Simulation summary

| Formula | Symmetry | System | Functional | Remark | Result | observed |
|---|---|---|---|---|---|---|
| GaYPbO4 | I4mm, No. 107 | - | GGA-PBE | - | hole effective mass m_h* harmonically averaged over directions 0.491 m₀ | - |
| Al | Fm-3m, No. 225 | ε_[111] = +1%, uniaxial | r²SCAN | - | density of states N(E) averaged over approximately E_F ± 0.2 eV 0.365 states/eV per atom; average band velocity magnitude at E_F 15.53 10⁵ m/s | - |
| PbBaCl6 | R-3m, No. 166 | - | HSE | - | calculated bandgap energy 1.51 eV | - |
| BiTi3 | P6_3/mmc, No. 194 | - | r²SCAN | - | density of states N(E) averaged over approximately E_F ± 0.2 eV 1.468 states/eV per atom | - |
| beta-Si3N4 | P63/m | -1% uniaxial strain along [1-100] | GFN1-xTB (tight binding) | - | lowest ω_opt(Γ) (< 0 if imaginary) 143.5 cm⁻¹ | - |
| ordered SrHf0.5Ti0.5O3 | P4/mmm, No. 123 | under 6 GPa | mBJ | doubtful | hole effective mass m_h* harmonically averaged over directions 1.536 m₀ | - |
| GeSc2SeTe3 | Imm2, No. 44 | ε_[010] = +1.5%, uniaxial | LDA | - | strain energy E_s 2.451 meV/atom; stress along the uniaxial loading direction (positive for tension) 2.188 GPa | - |
| Cu3Se2 | P4mm, No. 99 | lattice fixed to that of Cu3Te2 | LDA | - | density of states N(E) averaged over approximately E_F ± 0.2 eV 0.634 states/eV per atom | - |
| ordered In0.5Ga0.5P | P3m1, No. 156 | shear strain of +4.5% between the [11-20] and [1-100] directions | GW (G0W0 from PBE) | - | calculated bandgap energy 1.22 eV | In0.5Ga0.5P (phase not stated): band gap = 1.83 eV (p-type) |
| NiFe7B4 | Amm2, No. 38 | - | PET-OMat-S (machine-learned potential) | - | volume per atom 9.0 Å³/atom | - |
| ordered Sn0.2Ge0.8S0.6Te0.4 | R3m, No. 160 | -4.5% strain along [1-100], no Poisson relaxation | rev-vdW-DF2 | - | strain energy E_s 16.55 meV/atom; stress along the uniaxial loading direction (positive for tension) -4.946 GPa | - |
| TiTaNbC3 | P-3m1 | P-3m1 order with 33% unlike pairs | LDA | doubtful: it includes the strain energy of another functional's geometry | configurational energy (P3m1 ordering taken as zero) 0.009 meV/atom | - |
| PtTaSe4 | C2/m, No. 12 | - | rev-vdW-DF2 | - | volume per atom 22.9 Å³/atom | - |
| ZrHfYLiO6 | I-4, No. 82 | - | GGA-PBE | - | hole effective mass m_h* harmonically averaged over directions 1.214 m₀ | - |
| Mn2NiTe4 | Fd-3m, No. 227 | - | GGA-PBE | doubtful | volume per atom 24.6 Å³/atom | - |
| CdSnSe2 | P4/mmm, No. 123 | - | GGA-PBE | - | enthalpy of formation -0.45 eV/atom | - |